Computed values

compound  symmetry  theory  remark  result
BaNi5Sb2  Immm  DFT-r2SCAN  -  unscreened plasma energy of free electrons 3.04 eV; least unscreened plasma energy over polarisations 2.33 eV; lowest plasmon 12.96 eV; plasmonic quality −ε1/ε2 at 633 nm 0.42; sunlight absorbed by an opaque piece 42 %; daylight through a 10 nm film 40 %
K2Cu(C2O4)2·4H2O  P21/c, no. 14  r²SCAN+rVV10  -  gap slope with pressure 7.5 meV/GPa; calculated gap slope with log volume -0.18 eV; calculated least direct gap slope with log volume 0.71 eV; hydrostatic bulk modulus 23.7 GPa
Zn2Ca3Ba2  Cmmm, no. 65  DFT-r2SCAN  -  mean Bader charge (Ba) 0.69 e; mean Bader charge (Ca) 0.77 e; mean Bader charge (Zn) -1.85 e
TiPu2K2S6  C2/m, no. 12  DFT-HSE06  -  calculated least direct gap 1.40 eV
MnMgSe2  Pna21, no. 33  r²SCAN+rVV10  -  nearest neighbours (Mn–Se) 2.53 Å; nearest neighbours (Mg–Se) 2.56 Å
WV4Zr  F-43m, no. 216  DFT-r2SCAN  -  mean Bader basin volume (Zr) 14.0 Å³; mean Bader basin volume (V) 13.4 Å³; mean Bader basin volume (W) 23.6 Å³
PrGeSi  Imma, no. 74  DFT-r2SCAN  4f levels left out  calculated band gap 0.00 eV
SrPd4As2  P42/mnm  DFT-r2SCAN  -  formation energy -0.70 eV/atom
SnNb14Sb  Cmmm, no. 65  DFT-r2SCAN  -  states at the Fermi level per eV per atom of its element (Nb 4d) 0.82; states at the Fermi level per eV per atom of its element (Sn 5s) 0.037; states at the Fermi level per eV per atom of its element (Sn 5p) 0.24; states at the Fermi level per eV per atom of its element (Sb 5s) 0.034; states at the Fermi level per eV per atom of its element (Sb 5p) 0.19
BiZnPd6  P4/mmm, no. 123  DFT-r2SCAN  metallic, and in good metals electrons carry most of the heat  bulk over shear modulus 3.96; longitudinal sound speed 4.17 km/s; transverse sound speed 1.81 km/s; mean sound speed 2.05 km/s; Debye temperature 243 K; minimum lattice thermal conductivity 0.69 W/(m K)
Hf2ON2  P2/c, no. 13  DFT-r2SCAN  -  nearest neighbours (Hf–N) 2.05 Å; nearest neighbours (Hf–O) 2.11 Å
Au2Pd3Ta  Cmmm, no. 65  DFT-r2SCAN  -  resistivity times mean free path along worst axis 40.0 ×10⁻¹⁶ Ω m²